{"compound": "MgNb2O6", "space_group": "P42/mnm", "method": "GGA-PBE", "energy relative to the ordered P-421m structure [meV per atom]": 0.199}